diamond cubic Si [Fd-3m], S on Si's site next to Te on Si's site, charge +1, spin 1/2, about Cs symmetry, nucleus: Si with 4 Si at 2.35 to 2.36 Å, 3.85 Å from the atom with the most spin, mean of 2 alike
functional: hybrid DFT (HSE06)
remark: probably depends on the cell's size; sensitive to the k-mesh; the isotropic part lacks core polarization
isotropic ²⁹Si hyperfine coupling a: -19.3 MHz
axial ²⁹Si hyperfine coupling b (A∥ = a + 2b): -0.62 MHz

β-SiC, Mn at the Si position, 3C polytype, charge 0, spin 3/2, about Cs symmetry, nucleus: Si with 4 C at 1.88 to 1.89 Å, 3.09 Å from the atom with the most spin, mean of 2 alike, the higher in isotropic coupling's size of 2 such
functional: DD-PBE0 on HSE06 geometries
remark: the isotropic part lacks core polarization
isotropic ²⁹Si hyperfine coupling a: -11.6 MHz
axial ²⁹Si hyperfine coupling b (A∥ = a + 2b): -0.83 MHz